DFT results

Q: What does rev-vdW-DF2 on r2SCAN+rVV10 geometries give for the reaction Al-N + NH3 → Al-NH2 + H-N of one molecule with one Al-N bond in amorphous AlN (lowest found in a search over such bonds) (remark: barely checked against measurements; a learned potential made the glass; probably about 0.2 eV too low, to judge by coupled cluster on molecules; the search is unsure in glasses with a metal; the molecule may have easier ways to react; the attacked bond doesn't fully break)?
A: The TS energy (relative to the isolated molecule and bare glass) is 0.15 eV.

Q: What does r2SCAN+rVV10 give for adsorbed C₂H₄ on a fluorinated wz-ZnO (10-10) surface carrying 11.9 F atoms per nm² (molecularly adsorbed at 0.75 per nm²) (remark: the surface is metastable, as it has a lower form; a bond of the surface opens)?
A: The Bader charge on the adsorbate (net, positive for electron loss) is 0.17 e and the vacuum energy level shift on adsorption is -1.09 eV.

Q: What does transition-state theory on ωB97M-V//r2SCAN+rVV10 give for the reaction C2H2N3* + H* → triazole at a full inhibitor layer of 1,2,4-triazole (bound by triazole + NH2* → C2H2N3* + NH3; 3.4 per nm²) on amorphous Si₃N₄ surface with 4.3 NH₂ nm⁻² and 4.3 NH nm⁻² (A = 1.16 nm² per cell) (remark: r2SCAN+rVV10 missed its lab check on layers' densities and losses; a higher saddle may lie on the way; its edge-sharing tetrahedra may be unusually reactive; one patch of a glass that a learned potential made; the slab has a lower form)?
A: The Arrhenius Ea,fwd at 250 °C is 1.74 eV, the log10 of the forward rate coefficient in s⁻¹ at 250 °C is -4.2 and the lg(k_rev/s⁻¹), T = 250 °C is 12.8.

Q: What does r2SCAN-D4//PBE0-D3(BJ) give for the gas-phase reaction Ta(NEt)Me3 → Ta(NEt)Me2 + Me?
A: The ΔH_diss(298 K) of the bond is 320.4 kJ/mol.

Q: What does r2SCAN+rVV10 give for the band of the Ge-H stretch of GeH bonded to three Ge (one mode per cell) at the reacting site before the step Ge-H* + SiMe3(NMe2) → Ge-SiMe3* + HNMe2 on Ge(100)-(2×1), with one H on each dimer atom (1.3 nm² cell)?
A: The mean bond distance of the stretching bonds is 1.541 Å and the Cartesian interatomic force constant along the bond is 15.0 eV/Å².

Q: What does RPBE on rescaled r2SCAN geometries give for a freestanding 3.13-nm-thick (100)-oriented thin film of RuAl (ruthenium aluminide) (Pm-3m) (thickness 21 atomic layers, two Al-terminated surfaces, T = 300 K, I ∥ [010]) (remark: not checked against measurements)?
A: The ballistic conductance per width G/W at -0.2 eV relative to the Fermi level is 52.4 G₀/nm, the ballistic conductance per width G/W at -0.1 eV relative to the Fermi level is 48.5 G₀/nm, the ballistic conductance per width G/W at +0.1 eV relative to the Fermi level is 39.0 G₀/nm and the ballistic conductance per width G/W at +0.2 eV relative to the Fermi level is 33.4 G₀/nm.

Q: What does LAK give for GaTa4Se8 (F-43m) (r2SCAN structure)?
A: The resistivity–mean free path product, constant-λ approximation is 47.5 ×10⁻¹⁶ Ω m².

Task: estimate the ωB97M-V/C-PCM//B3LYP-D4 result for the aqueous cleavage of the B-N bond of B(OH)2-NHB(NH2)2 (a cluster model of boron nitride) by OH⁻ (3 extra explicit H2O, [etchant] = 1 M, associative pathway) (remark: this method missed its lab check).
Answer: effective activation Gibbs energy at 25 °C (maximum rise above the lowest preceding minimum, reactants included) 61.2 kJ/mol and log10 of the pseudo-first-order Eyring rate constant per bond in s⁻¹ at 25 °C and 1 mol/L etchant 2.1

Q: What does r2SCAN give for an O atom (neighbours In at 2.06 Å (which has 4 O), In at 2.07 Å (5 O), In at 2.17 Å (5 O); 2.08 Å from the defect) at an O vacancy (charge +2; the missing O was bonded to 2 In and 1 Ga; nearest metals In at 2.3 Å, In at 2.4 Å, Ga at 2.6 Å, Zn at 3.4 Å and Ga at 3.5 Å) in amorphous In-Ga-Zn oxide (In:Ga:Zn = 3:1:2) (remark: such values missed their lab check; a learned potential made the glass)?
A: The NQCC C_Q for ¹⁷O is 5.63 MHz and the η (EFG) is 0.35.

Task: estimate the rev-vdW-DF2 result for ZnEt2 adsorbed on bare β-Mo2N(001) (molecularly adsorbed at 0.69 per nm²) (remark: the surface is metastable, as it has a lower form; at best metastable, as a reacted form is lower in r2SCAN+rVV10).
Answer: shortest bond from adsorbate Zn to surface Mo 2.64 Å

Task: estimate the r2SCAN result for Al₂O₃ (aluminum oxide) (R-3c) (α-Al2O3 structure type, shear plane (11-20), shear direction [1-100], other σij = 0) (remark: past the first instability in r2SCAN).
Answer: Cauchy shear stress at 17.5% shear strain 20.5 GPa, Cauchy shear stress at 19.2% shear strain 20.1 GPa and Cauchy shear stress at 21% shear strain 19.2 GPa

Task: estimate the ωB97X-D3(BJ) result for gaseous VOF2⁻ (triplet, anion of: difluorooxovanadium).
Answer: Hirshfeld atomic charge of V 0.29 e, Hirshfeld atomic charge of O -0.52 e, Hirshfeld atomic charge of each F -0.39 e, integrated spin density on the V atom (Hirshfeld partitioning) 2.00, integrated spin density on the O atom (Hirshfeld partitioning) -0.08 and Hirshfeld spin population per F atom 0.04

Q: What does CCSD(T)//PBE0-D3(BJ) give for the gas-phase reaction WOCl4 + SiH4 → W(O)HCl3 + SiH3Cl (remark: not checked against measurements)?
A: The ΔH^‡ at 298 K for one step, referenced to isolated reactants is 79.7 kJ/mol.

Q: What does r2SCAN ΔSCF on r2SCAN+rVV10 geometries give for a Zn atom (in CH3Zn; bonded to C, and to 2 O of the surface) of reacted ZnMe2 (split into CH3Zn (on O) and CH3 (on In)) on bare amorphous InGaZnO4 (coverage 0.86 per nm²) (remark: its lab check passed, but had no case like this; one small patch, and a learned potential made the glass; its calibration, in a metal, may not carry over; other products may be lower)?
A: The zinc 2p3/2 ionisation energy referred to the adsorbate-free surface's vacuum level after calibration against a single measured line is 1027.33 eV.

Q: What does ωB97M-V without VV10//ωB97X-D3(BJ) give for gaseous ZrEtCl2 (name: dichloro(ethyl)zirconium) (remark: not checked against measurements)?
A: The static electronic polarizability (αxx + αyy + αzz)/3 is 14.8 Å^3.

Q: What does r2SCAN give for the Σ51 (772)[1-10] symmetric tilt grain boundary in bcc Ta (remark: this method missed its lab check; may depend on the cell's size)?
A: The GB energy is 1.317 J/m2 and the area-normalized excess volume is 0.11 Å.